[RPBE + harmonic transition-state theory on rescaled r2SCAN geometries and vibrations] cubic Mo₃Si [Pm3̄n, cubic], interstitial carbon diffusion (remark: not checked against measurements; most of the impurity would be trapped at vacancies, so a measured diffusivity would be lower): log10 diffusivity (m²/s, T = 100 °C) = -10.6, log10 diffusivity (m²/s, T = 400 °C) = -8.8, log10 diffusivity (m²/s, T = 800 °C) = -8.1, activation energy for diffusion from the Arrhenius slope at 400 °C = 0.28 eV, log10 D0 (D0 in m²/s, T = 400 °C) = -6.7
[RPBE + harmonic transition-state theory on rescaled r2SCAN geometries and vibrations] one oxygen atom introduced into the amorphous Ti₃₅Al₁₅N₅₀ structure, average over simulation cells, without tunneling correction (remark: not checked against measurements; the glass itself settled at a saddle, which makes this unsure; one hop may have a higher saddle; a most stable site has a host atom moved to another place, and a lower one may have been missed; leaves out a cell with no converged saddle; for H in metallic glasses such barriers are mostly above the measured ones; a learned potential made the glass; may be off by several orders of magnitude): base-10 logarithm of the diffusivity in m²/s at 25 °C = -53.3, base-10 logarithm of the diffusivity in m²/s at 100 °C = -43.9, base-10 logarithm of the diffusivity in m²/s at 400 °C = -27.3
[RPBE + harmonic transition-state theory on rescaled r2SCAN geometries and vibrations] hexagonal V₂AlC [P6₃/mmc, hexagonal], interstitial oxygen diffusion, direction of maximum diffusivity, which lies in the (001) plane (remark: not checked against measurements; one saddle of the network is mostly a move of host atoms, with an assumed prefactor): log10 diffusivity (m²/s, T = 100 °C) = -30.7, log10 diffusivity (m²/s, T = 400 °C) = -19.7, log10 diffusivity (m²/s, T = 800 °C) = -14.6, activation energy for diffusion from the Arrhenius slope at 400 °C = 1.84 eV, log10 D0 (D0 in m²/s, T = 400 °C) = -6.0
[r2SCAN + harmonic transition-state theory] one carbon atom introduced into the amorphous Ta₅₀N₃₂O₁₈ structure, average over simulation cells, without tunneling correction (remark: not checked against measurements; a most stable site has a host atom moved to another place, and a lower one may have been missed; a cell of the glass isn't fully settled; the settled glass's own saddles weren't calculated, which makes the barrier unsure; leaves out a cell with no converged saddle; for H in metallic glasses such barriers are mostly above the measured ones; a learned potential made the glass; may be off by several orders of magnitude): base-10 logarithm of the diffusivity in m²/s at 25 °C = -67.4, base-10 logarithm of the diffusivity in m²/s at 100 °C = -55.1, base-10 logarithm of the diffusivity in m²/s at 400 °C = -33.4
[r2SCAN+rVV10 + harmonic transition-state theory on rescaled r2SCAN geometries and vibrations] cubic Ni₃Al [Pm3̄m, cubic], interstitial nitrogen diffusion (remark: not checked against measurements; run without spin, though r2SCAN would give the crystal moments): log10 diffusivity (m²/s, T = 100 °C) = -36.9, log10 diffusivity (m²/s, T = 400 °C) = -22.7, log10 diffusivity (m²/s, T = 800 °C) = -16.2, activation energy for diffusion from the Arrhenius slope at 400 °C = 2.36 eV, log10 D0 (D0 in m²/s, T = 400 °C) = -5.1
[RPBE + harmonic transition-state theory on rescaled r2SCAN geometries and vibrations] an extra Ar atom in amorphous Ta36Si14N50, mean over cells, no tunneling (remark: not checked against measurements; one hop may have a higher saddle; mostly host atoms move at a saddle, so the prefactor is poor; the glass itself settled at a site, which makes this unsure; the chain of hops may not join up in DFT; leaves out a cell with no converged saddle; for H in metallic glasses such barriers are mostly above the measured ones; a learned potential made the glass; may be off by several orders of magnitude): base-10 logarithm of the diffusivity in m²/s at 25 °C = -83.3, base-10 logarithm of the diffusivity in m²/s at 100 °C = -68.0, base-10 logarithm of the diffusivity in m²/s at 400 °C = -40.7
[RPBE + harmonic transition-state theory on rescaled r2SCAN geometries and vibrations] hexagonal Ti₅Si₃ [P6₃/mcm, hexagonal], interstitial argon diffusion, in the direction of most rapid transport, [001] (remark: not checked against measurements; one saddle of the network is mostly a move of host atoms, with an assumed prefactor): log10 diffusivity (m²/s, T = 100 °C) = -32.3, log10 diffusivity (m²/s, T = 400 °C) = -20.9, log10 diffusivity (m²/s, T = 800 °C) = -15.7, activation energy for diffusion from the Arrhenius slope at 400 °C = 1.88 eV, log10 D0 (D0 in m²/s, T = 400 °C) = -6.8
[PBEsol + harmonic transition-state theory on rescaled r2SCAN geometries and vibrations] WSi2 [I4/mmm], N migration by the interstitial mechanism, in the slowest direction, along [001] (remark: not checked against measurements): log10 diffusivity (m²/s, T = 100 °C) = -27.5, log10 diffusivity (m²/s, T = 400 °C) = -17.4, log10 diffusivity (m²/s, T = 800 °C) = -12.6, activation energy for diffusion from the Arrhenius slope at 400 °C = 1.69 eV, log10 D0 (D0 in m²/s, T = 400 °C) = -4.7